Simulation summary

We ran r²SCAN+U on FeMg₃₀NiO₃₂ (space group P4/mmm) and found that its effective mass of electrons is 32.00 m₀. When Cl₆MgRbV (space group C2) is calculated with r²SCAN+U+rVV10, the effective mass of electrons is 12.00 m₀. When Cl₆NaRhTl₂ (space group Fm-3m) is calculated with r²SCAN+rVV10, the effective mass of electrons is 0.79 m₀. When CaLaNO (space group Pmma) is calculated with r2SCAN meta-GGA, the effective mass of electrons is 0.69 m₀.